compound  space group  functional  energy of mixing from In3Ga2Al3P8 and In3Ga2Al3N8 in the Cm structure [meV/atom]
Al3Ga2In3N5P3  Cm  vdW-DF  196.5